Computed values

HSE06 (partly with r2SCAN force constants) + T-matrix and Boltzmann transport gives the Cd_C defect in 3C-silicon carbide (net charge +4 per defect, number density 1 x 10^20/cm^3, scattering by free charge carriers excluded) (remark: the same calculation in r2SCAN missed its lab check on dopants that give free carriers; the defect's scattering is probably a little low; from a small supercell, whose images affect the defect strongly; rough, as an atom is too loosely held to be harmonic) a κ_lat at 300 K with the defect modeled as a pure force-constant perturbation of 223 W/m·K.